First-principles data

With Stillinger-Weber (force field), we obtain for ordered CdS$_{0.4}$Te$_{0.6}$ (I$\bar{4}$m2) a V/N of 30 Å^3/atom.

With HSE06+D3(BJ), we obtain for Sn2PtS3Se3 (P3m1) (+2.4% uniaxial strain along [0001]) a calculated lowest direct band-gap energy E$_{dir}$ of 1.966 eV, a strain energy per atom of 1.154 meV/atom and a σ$_{uniaxial}$ (tensile > 0) of 0.711 GPa.

Calculations on NiAs-type magnesium selenide with MACE-MPA-0 (machine-learned potential) yield a V/N of 21 Å^3/atom.

Calculations on Ta$_2$Si (ditantalum silicide) (P$\bar{3}$m1) with MACE-MPA-0 (machine-learned potential) (remark: without LO-TO splitting) yield an ω$_{max}$(Γ) of 348 1/cm.

With vdW-DF-cx+SOC, we obtain for TaFeIr$_2$ (I$\bar{4}$m2) (remark: not the ground state) a total magnetic moment per atom of 0.5 μB/atom.

With DFT-r2SCAN, we obtain for In7As2Sb5 (R3m) a formation energy of -0.3 eV atom⁻¹.

With DFT-PBEsol, we obtain for Al7NAs6 (R3) a lowest q = 0 optical phonon frequency ν$_{opt}$ (minus sign if imaginary) of 97.48 1/cm, a mean electronic dielectric constant ε$_∞$ of 9.936 and a long-wavelength refractive index n$_∞$ averaged over polarisation directions of 3.152.

With DFT-PBEsol, we obtain for Ga$_3$AlPBiAs$_2$ (Pm) an aggregate compressional wave velocity V$_P$ of 4.552 km s⁻¹, a polycrystalline shear wave velocity of 2.591 km s⁻¹ and a Θ$_D$ (elastic) of 297.2 K.